harmonic transition-state theory on optB88-vdW//rev-vdW-DF2 run on *MoF₅ + *SiI₃ → *MoF₄ + *SiFI₃ on Si-terminated tetragonal-phase MoSi₂(112) (remark: the same calculation in rev-vdW-DF2 missed its lab check on barriers; an adsorbate has partly split; only an estimate, as no saddle converged) finished: log10 of the site-normalized backward rate constant in s⁻¹ at unit coverages, 300 °C = -16.0
rev-vdW-DF2 on r²SCAN+rVV10 geometries run on hydrogenated amorphous carbon (a-C:H) with 36% H (modelled as C96H54), one HCl molecule, at one cell's lowest site, centred 2.78 Å from the nearest atom of the undisturbed glass, closest contact H to C 2.22 Å (remark: not checked against measurements; the glass is a bond-switching model; for the intact gas, which may also react with the glass) finished: gas insertion energy E_ins (w.r.t. the free gas, negative for binding) = -0.61 eV
rev-vdW-DF2//r²SCAN+rVV10 run on AlMe3 adsorbed on bare MgO(100), coverage 0.71 per nm², intact (remark: not checked against measurements; counts from the monomer, though the vapour can be largely dimers) finished: adsorbate binding energy Eb (more negative = stronger binding) = -1.65 eV
CCSD(T)//ωB97X-D3(BJ) run on electron-induced heterolytic cleavage ZrClI → ZrCl⁺ + I⁻ in the gas phase (remark: not checked against measurements) finished: thermodynamic threshold energy at 0 K = 7.51 eV
r²SCAN-D4//ωB97X-D3(BJ) run on gas-phase ion-pair formation e⁻ + Si2 → Si⁺ + Si⁻ + e⁻, parent molecule: disilicon (remark: not checked against measurements) finished: thermodynamic threshold energy at 0 K = 10.12 eV
ωB97M-V/C-PCM//B3LYP-D4 with no outer waters run on [Ga(H₂O)₆]³⁺(aq) + C₅H₅N(aq) ⇌ [Ga(C₅H₅N)(H₂O)₅]³⁺(aq) + H₂O, ligand, in any protonation state: pyridine (remark: the same calculation in ωB97M-V/SMD missed its lab check) finished: log10 K_assoc at T = 25 °C = 5.7
ωB97X-D3(BJ) run on gaseous GaH2(OH2)⁺, singlet, cation of: aquadihydridogallium finished: energy of zero-point vibrations = 1.066 eV, minimum harmonic frequency ω_min = 343 cm-1, maximum harmonic wavenumber ν̃_max = 3854 cm-1
PBEsol on r²SCAN+rVV10 geometries run on unsupported (110) nanosheet of 4 cation layers taken from the Pbcn polymorph of TiO₂ (isostructural with α-PbO₂), indexing cell: 4.5 × 5.5 × 4.9 Å, adsorbates: none (remark: not checked against measurements) finished: specific surface energy (mean of both faces) = 1.02 J/m², abs(E_vac(top face) − E_vac(bottom face)) = 0.00 eV
r²SCAN+rVV10 run on bare W(110), reaction HfCl4 → HfCl3* + Cl* at a full inhibitor layer of butanethiol (bound by BuSH → C4H9* + S* + ½ H2; 2.7 per nm²), less one molecule per cell,, 1.48 nm² cell (remark: an unconfirmed saddle) finished: reacting Hf–Cl bond distance at the saddle point = 2.91 Å, reacting Cl–W bond distance at the saddle point = 2.93 Å
DFT (r2SCAN) run on amorphous InGaZnO4 (cooled at 3 K/ps), O atom (bonded to 3 Ga; 2.80 Å from the defect) at an O vacancy (charge +2; the missing O was bonded to 1 In and 2 Ga; nearest metals Ga at 2.2 Å, In at 2.5 Å, Ga at 2.7 Å, Ga at 3.2 Å and In at 3.7 Å) (remark: such values missed their lab check; a learned potential made the glass; includes a lasting rearrangement of the glass) finished: nuclear quadrupole coupling constant C_Q of ¹⁷O = 4.16 MHz, quadrupolar asymmetry parameter ηQ = 0.39
B3LYP-D4/C-PCM run on fourth intermediate in the aqueous cleavage of the Si-O bond of SiF3-OB(OH)3⁻ (a cluster model of borosilicate glass) by HF, 3 further explicit waters, etchant at 1 mol/L, associative path; at this point: adduct finished: Si-O bond distance (bond to the leaving group) = 1.908 Å
a collision-limit estimate on r²SCAN-D4//PBE0-D3(BJ) run on gas-phase reaction FeCpMe(CO)2 → FeCpMe(CO) + CO (remark: not checked against measurements) finished: upper-limit estimate of log10(k∞ / s⁻¹) at T = 200 °C = -0.5, upper-limit estimate of log10(k∞ / s⁻¹) at T = 300 °C = 2.9, upper-limit estimate of log10(k∞ / s⁻¹) at T = 400 °C = 5.4